Task: estimate the vdW-DF2 result for Al2GaNP2 [No. 44].
Answer: G_VRH 58.51 GPa, VRH Young's modulus 142.8 GPa, ν (Hill average) 0.221, empirically predicted hardness HV 8.835 GPa and longitudinal acoustic velocity (polycrystalline average) 7.298 km/s

Q: What does PBEsol give for SnTiGe2Te2 [P4mm] (+1.2% uniaxial strain along [001]) (remark: without LO-TO splitting)?
A: The ω_max(Γ) is 212 cm^-1.

Q: What does PBEsol give for MgO2Zn [No. 166]?
A: The lowest optical phonon frequency at Γ (imaginary shown as negative) is 161.8 cm^-1, the one-third of the trace of the high-frequency dielectric tensor is 4.104, the static refractive index n(0) averaged over directions is 2.026 and the birefringence Δn (ne − no) is -0.019.

Q: What does r2SCAN give for ILiO6Sr2 [No. 148]?
A: The ρ_calc is 5.417 g cm⁻³, the mean nearest-neighbour distance is 2.046 angstrom, the a-axis lattice constant is 5.618 angstrom, the lattice parameter c is 13.63 angstrom and the average nearest-neighbor distance at the 6-coordinate Li site is 2.105 angstrom.

Task: estimate the HISS result for AsNb2 [No. 139].
Answer: volume per atom 16.8 Å3/atom

Q: What does r2SCAN give for Ca2MgN2 [No. 12] (biaxially strained by +0.5% in the (001) plane)?
A: The volume per atom is 17.5 Å3/atom.

Task: estimate the HSE06 result for AgCuHgSnTe4 [No. 82].
Answer: volume per atom 32.0 Å3/atom

Task: estimate the r2SCAN result for GaB2P3 [P3m1] (+1.6% biaxial strain in the (0001) plane) (remark: without LO-TO splitting).
Answer: ω_max(Γ) 764 cm^-1

Q: What does EAM (force field) give for Ni2Pt2Al [C2/m]?
A: The volume per atom is 13.2 Å3/atom.

Q: What does r2SCAN give for At2Cs2K2O [No. 139]?
A: The total (electronic + ionic) dielectric constant is 6.8.

Task: estimate the MS2 result for AgRbS4Sb2 [No. 5].
Answer: CBM effective mass 0.42 mₑ

Task: estimate the HSEsol+SOC result for Bi3La4Pt4Sb [No. 44].
Answer: calculated band gap Eg 0.00 eV

Task: estimate the PBEsol result for In4AlN5 [R3m] (-1.5% uniaxial strain along [1-100]).
Answer: elastic strain energy 1.587 meV/atom and axial stress under uniaxial loading (tensile positive) -2.311 GPa

Task: estimate the PBEsol result for Pb3ZrTi2O9 [P4mm] (remark: doubtful: it relaxed to a cell whose proportions differ from the given one's by over 8%).
Answer: C13 85.54 GPa, C33 84.38 GPa, C44 33.06 GPa, ν (Hill average) 0.317, longitudinal acoustic velocity (polycrystalline average) 4.463 km/s and polycrystalline transverse sound velocity 2.310 km/s

Q: What does r2SCAN give for Al3Ta2 [No. 12] (same cell size and shape as V2Al3)?
A: The bulk resistivity at room temperature is 21.3 uOhm cm.

Q: What does r2SCAN give for CInZr2 [No. 166]?
A: The N(E) within ~0.2 eV of EF is 0.260 states/eV per atom, the average vF is 5.916 10⁵ m/s, the isotropically averaged Drude plasma energy is 3.978 eV, the in-plane Drude plasma frequency is 4.596 eV, the Drude plasma energy ħω_p along the c axis is 2.287 eV and the product of resistivity and electron mean free path, averaged over directions is 20.32 10⁻¹⁶ Ω m².

Q: What does HSE06 give for NaYW2O8 [I-4]?
A: The ρ_calc is 6.601 g cm⁻³, the mean nearest-neighbour distance is 1.888 angstrom, the a-axis lattice constant is 5.213 angstrom, the lattice parameter c is 11.25 angstrom and the average nearest-neighbor distance at the 8-coordinate Y site is 2.386 angstrom.

Q: What does r2SCAN give for SeTeZr [No. 216]?
A: The calculated band gap Eg is 0.00 eV.

Q: What does r2SCAN give for CrRu4Ta3 [No. 229] (same cell size and shape as V3CrRu4)?
A: The N(E) within ~0.2 eV of EF is 0.541 states/eV per atom, the spin polarization near the Fermi level is 49.40 % and the largest single-site spin moment (m_max) is 3.158 μ_B.

Q: What does r2SCAN give for Cd8S6SeTe [No. 6] (same cell size and shape as Hg8S6TeSe)?
A: The mean nearest-neighbour distance is 2.589 angstrom and the average nearest-neighbor distance at the 4-coordinate Cd site is 2.618 angstrom.

Task: estimate the PBEsol result for Ir3Zn [P-6m2] (on the lattice of Co3Zn).
Answer: calculated band gap Eg 0.00 eV

Task: estimate the PET-OMAD-S (machine-learned potential) result for GaN6Sc2Y3 [No. 65].
Answer: compression modulus 168 GPa

Task: estimate the PBEsol result for C5PbSi4 [No. 160].
Answer: lowest optical phonon frequency at Γ (imaginary shown as negative) 75.86 cm^-1

Q: What does mBJ give for YZnSbO [P4/nmm]?
A: The CBM effective mass is 0.92 mₑ.